Computed values

Compound & Theory & Remark & Result \\
\hline
Y₂O₃(110)/CaMg₂Sb₂(101̄1) interface & r²SCAN+rVV10 & - & work per unit area to separate the interface into two free surfaces 1.28 J/m2; shortest distance across the interface 1.94 angstrom; potential step due to the interface dipole -1.73 eV \\
Pmmn Ag3Sn(100) on Pmc21 AlGaN2(010) [wurtzite (10-10)] & r²SCAN+rVV10 & this method failed a lab check: work of separation & work per unit area to separate the interface into two free surfaces 1.58 J/m2 \\
R-3m RbDyS2(10-14) on P63/mmc WSe2(0001) & r²SCAN+rVV10 & - & work per unit area to separate the interface into two free surfaces 0.328 J/m2; shortest distance across the interface 3.49 angstrom; potential step due to the interface dipole -0.299 eV \\
Fm-3m Cu(111) on P-3m1 Mg3Sb2(10-11), fit 2 & r²SCAN+rVV10 & this method failed a lab check: work of separation & work per unit area to separate the interface into two free surfaces 1.37 J/m2 \\
TiSi₂(111) (Fddd)/SnO(001) interface & r²SCAN+rVV10 & this method failed a lab check: work of separation & work per unit area to separate the interface into two free surfaces 0.497 J/m2 \\
Fd-3m ScNi2(100) on Fm-3m TiC(100) & r²SCAN+rVV10 & - & work per unit area to separate the interface into two free surfaces 3.11 J/m2; shortest distance across the interface 2.00 angstrom; Φ(ScNi₂) − Φ(TiC) -0.257 eV \\
TiC(100)/AgI(110) interface, fit 2 & r²SCAN+rVV10 & this method failed a lab check: work of separation & work per unit area to separate the interface into two free surfaces 0.517 J/m2 \\
V₂AlC(0001)/Hf₃Ge₂(100) interface & r²SCAN+rVV10 & - & work per unit area to separate the interface into two free surfaces 3.82 J/m2; shortest distance across the interface 2.29 angstrom; Φ(V₂AlC) − Φ(Hf₃Ge₂) 1.51 eV \\
MgAu(100)/HfC(100) interface & r²SCAN+rVV10 & - & work per unit area to separate the interface into two free surfaces 2.74 J/m2; shortest distance across the interface 2.19 angstrom; Φ(MgAu) − Φ(HfC) -0.692 eV \\
AuSn(0001)/LaCd(110) interface & r²SCAN+rVV10 & - & work per unit area to separate the interface into two free surfaces 2.15 J/m2; shortest distance across the interface 2.68 angstrom; Φ(AuSn) − Φ(LaCd) 1.03 eV \\
Fd-3m MgAl2O4(110) on R3m BaTiO3(11-20) & r²SCAN+rVV10 & - & work per unit area to separate the interface into two free surfaces 2.71 J/m2; shortest distance across the interface 1.84 angstrom; potential step due to the interface dipole 0.502 eV \\
KLaO₂(101̄4)/Si(110) interface, fit 2 & r²SCAN+rVV10 & - & work per unit area to separate the interface into two free surfaces 0.836 J/m2; shortest distance across the interface 1.63 angstrom; potential step due to the interface dipole -2.48 eV \\
In₂Ge₂O₇(010)/CuInS₂(101) interface & r²SCAN+rVV10 & - & work per unit area to separate the interface into two free surfaces 1.16 J/m2; shortest distance across the interface 2.11 angstrom; potential step due to the interface dipole -0.578 eV \\
LiZnN(110)/SrTiO₃(110) interface & r²SCAN+rVV10 & - & work per unit area to separate the interface into two free surfaces 1.27 J/m2; shortest distance across the interface 1.77 angstrom; potential step due to the interface dipole -0.662 eV \\
ThN(111)/Co₂MnSn(111) interface & r²SCAN+rVV10 & - & work per unit area to separate the interface into two free surfaces 4.07 J/m2; shortest distance across the interface 2.24 angstrom; Φ(ThN) − Φ(Co₂MnSn) -0.418 eV \\
MoB(001)/GeAsSe(001) interface & r²SCAN+rVV10 & this method failed a lab check: work of separation & work per unit area to separate the interface into two free surfaces 1.01 J/m2 \\